Crystal & Case & Theory & Remark & Result \\
\hline
a free-standing (001) film of 8 cation layers cut from monoclinic (P21/c) ZrO2 & with 2 H2O taken up on each face per 27 Å² cell & r²SCAN+rVV10 & not checked against measurements & mean bond length of O bound to 2 cations (at the surface) 2.05 Å; mean Bader charge of O bound to 2 cations (at the surface) -1.28 e; mean bond length of O bound to 3 cations (at the surface) 2.11 Å; mean Bader charge of O bound to 3 cations (at the surface) -1.31 e; mean bond length of OH bound to 2 cations (at the surface) 2.20 Å; mean Bader charge of OH bound to 2 cations (at the surface) -0.71 e \\
a free-standing (-101) film of 6 cation layers cut from monoclinic (P21/c) HfO2 & bare & r²SCAN+rVV10 & not checked against measurements & mean bond length of O bound to 2 cations (at the surface) 1.99 Å; mean Bader charge of O bound to 2 cations (at the surface) -1.28 e; mean bond length of O bound to 3 cations (at the surface) 2.09 Å; mean Bader charge of O bound to 3 cations (at the surface) -1.30 e \\